HSE06 (partly with r2SCAN force constants) + T-matrix and Boltzmann transport gives interstitial magnesium in zinc-blende AlAs (space group F-43m, cubic) (N_defect = 1e20 cm^-3, charge state +2, free-carrier scattering omitted) (remark: the same calculation in r2SCAN missed its lab check on dopants that give free carriers; the defect's scattering is probably a little low) an average rate of phonon scattering by defects at 0.5 THz of 0.0064 ns⁻¹, an average rate of phonon scattering by defects at 1 THz of 0.14 ns⁻¹, an average rate of phonon scattering by defects at 1.5 THz of 0.96 ns⁻¹, an average rate of phonon scattering by defects at 2 THz of 4.8 ns⁻¹, an average rate of phonon scattering by defects at 3 THz of 55 ns⁻¹ and an average rate of phonon scattering by defects at 4 THz of 94 ns⁻¹.